crystal & symmetry & case & functional & calculated band gap [eV] \\
\hline
Mo1 S1 Se1 Ti1 & P3m1, No. 156 & [11-20] axis strained uniaxially by -1.5% & LDA & 0.00 \\